Formula & Space group & System & Theory & Remark & Result \\
\hline
AgAuS$_{2}$ & P$\bar{1}$, triclinic & cadmium dopant on a silver site (CdAg), 1 in 9 & DFT (r2SCAN) & - & lattice constant a 3.540 Å; lattice constant b 4.232 Å; lattice constant c 6.481 Å; mean distance from the doped site to its 2 nearest neighbours 2.479 Å; change in volume per atom -1.074 % \\
BiAsSe$_{2}$Te & C2/m, monoclinic & - & rev-vdW-DF2 & - & lattice constant a 7.067 Å; lattice constant b 4.080 Å; lattice constant c 19.22 Å; density 6.879 g/cm³; mean distance to the nearest neighbour 2.825 Å; mean distance from Te to its 6 nearest neighbours 3.118 Å \\
In$_{8}$Al & - & (100)-cut slab, about 10 Å thick & DFT (PBEsol) & - & lattice constant a 4.329 Å; lattice constant b 10.13 Å; mean distance to the nearest neighbour 3.068 Å; height between the outermost atoms 8.201 Å \\
CrB-type scandium monosilicide & - & tantalum dopant on a scandium site (TaSc), 1 in 14 & DFT (r2SCAN) & - & lattice constant a 3.940 Å; lattice constant b 9.842 Å; lattice constant c 3.665 Å; mean distance from the doped site to its 7 nearest neighbours 2.741 Å; change in volume per atom -1.750 % \\
Co$_{5}$CuAl$_{6}$ & Cmmm, orthorhombic & manganese dopant on a cobalt site (MnCo) (site 3 of 3), 20% Mn & DFT (PBEsol) & - & lattice constant a 3.997 Å; lattice constant b 11.99 Å; lattice constant c 5.808 Å; mean distance from the doped site to its 8 nearest neighbours 2.479 Å; change in volume per atom 0.738 % \\
D03 Cu$_{3}$Al & - & cadmium dopant on an aluminum site (CdAl), 25% Cd & DFT (r2SCAN) & - & lattice constant a 5.841 Å; mean distance from the doped site to its 8 nearest neighbours 2.612 Å; change in volume per atom 3.146 % \\
Na2AgP & Cmcm & Cd substituting for Na, 1 in 16 & DFT (r2SCAN) & - & lattice constant a 8.580 Å; lattice constant b 7.071 Å; lattice constant c 5.604 Å; mean distance from the doped site to its 15 nearest neighbours 3.300 Å; change in volume per atom -0.958 % \\
Sc3Te2Se2 & C2/m & - & DFT (r2SCAN) & - & lattice constant a 13.08 Å; lattice constant b 3.927 Å; lattice constant c 7.020 Å; density 5.109 g/cm³; mean distance to the nearest neighbour 2.785 Å; β of the conventional cell 98.93 ° \\
δ-AuSn & - & beryllium dopant on a gold site (BeAu), 1 in 16 & DFT (r2SCAN) & - & lattice constant a 4.363 Å; lattice constant c 5.516 Å; mean distance from the doped site to its 8 nearest neighbours 2.736 Å; change in volume per atom -1.149 % \\
MnFe$_{2}$Pt & I4/mmm, tetragonal & - & DFT (PBEsol) & not the ground state & lattice constant a 3.586 Å; lattice constant c 7.948 Å; density 11.75 g/cm³; mean distance to the nearest neighbour 2.536 Å; shortest distance between two atoms 2.536 Å \\
CaAgGa$_{4}$ & C2/m, monoclinic & - & DFT (r2SCAN) & - & lattice constant a 9.675 Å; lattice constant b 6.217 Å; lattice constant c 8.131 Å; density 5.991 g/cm³; mean distance to the nearest neighbour 2.654 Å; β of the conventional cell 104.6 ° \\
VTe$_{2}$H & R3m, rhombohedral & niobium dopant on a vanadium site (Nb$_\text{V}$), 1 in 13 & r2SCAN+D3(BJ) & - & lattice constant a 3.449 Å; lattice constant c 21.77 Å; mean distance from the doped site to its 3 nearest neighbours 2.030 Å; change in volume per atom 0.827 % \\